Experimentally, Na2C2O4 (P21/c) has a formation enthalpy of -1318 kJ/mol (298 K).
Q: What does PBEsol give for sodium ethanedioate [I4_1/amd, no. 141]?
A: The energy of formation is -1.52 eV per atom.

Q: What does PBEsol give for PbCdPd6 [Fm-3m, no. 225]?
A: The energy of formation is -0.27 eV per atom.

Q: What does r²SCAN give for AlHS2 [Pmn2_1, no. 31]?
A: The energy of formation is -0.82 eV per atom.

Q: What does r2SCAN+rVV10 give for PtPdP4 [P2_1/c, no. 14]?
A: The energy of formation is -0.62 eV per atom.

Task: estimate the r²SCAN result for sodium hexafluorohafnate(IV) [P4_2/mnm, no. 136].
Answer: energy of formation -3.65 eV per atom

Q: What does r²SCAN give for NbCaN2 [R-3m, no. 166]?
A: The energy of formation is -1.37 eV per atom.

Q: What does r²SCAN give for RaSiO3 [Cmc2_1, no. 36]?
A: The energy of formation is -3.17 eV per atom.

Task: estimate the PBEsol result for CsKLa2O4 [Pm].
Answer: energy of formation -2.61 eV per atom

Q: What does r²SCAN give for MoSm2SiO8 [I-4, no. 82]?
A: The energy of formation is -3.15 eV per atom.

Task: estimate the r²SCAN result for Cr2YSi2C [P4/mmm, no. 123].
Answer: energy of formation -0.45 eV per atom

In experiments on KIO3 (P1), the formation enthalpy is -508 kJ/mol, or -1.05 eV/atom (298 K).
Task: estimate the r²SCAN result for potassium iodate [Pc, no. 7].
Answer: energy of formation -0.99 eV per atom

Q: What does r2SCAN+rVV10 give for RbAgHfTe3 [P21/m]?
A: The energy of formation is -0.91 eV per atom.

Q: What does r2SCAN+rVV10 give for CuBiCs2Br6 [Fm-3m, no. 225]?
A: The energy of formation is -1.27 eV per atom.

Q: What does r2SCAN+rVV10 give for Ir2Ru2NdB4 [I4_1cd, no. 110]?
A: The energy of formation is -0.55 eV per atom.

Task: estimate the r2SCAN+rVV10 result for PtScP [Pnma, no. 62].
Answer: energy of formation -1.36 eV per atom

Q: What does r2SCAN+rVV10 give for La2Pt2I [P63/mmc]?
A: The energy of formation is -1.20 eV per atom.

Q: What does r2SCAN+rVV10 give for AgBa2LiPo4 [P-4m2, no. 115]?
A: The energy of formation is -1.11 eV per atom.

Q: What does PBEsol give for Au2LaBaSb2 [P-6m2, no. 187]?
A: The energy of formation is -0.96 eV per atom.

Task: estimate the HSE06 result for BaCuSbSe3 [P21/m].
Answer: energy of formation -0.93 eV per atom

Task: estimate the r²SCAN result for Zn2PI [P-4m2, no. 115].
Answer: energy of formation -0.43 eV per atom

Q: What does PBEsol give for Al2Ag [I4/mmm, no. 139]?
A: The energy of formation is -0.02 eV per atom.

Task: estimate the r2SCAN+D4 result for CdBiO2I [P2_1/m, no. 11].
Answer: energy of formation -1.19 eV per atom

Q: What does r²SCAN give for KZnSO4F [P6_3, no. 173]?
A: The energy of formation is -1.93 eV per atom.

Task: estimate the r²SCAN result for HfLiKTe3 [Pnma, no. 62].
Answer: energy of formation -1.15 eV per atom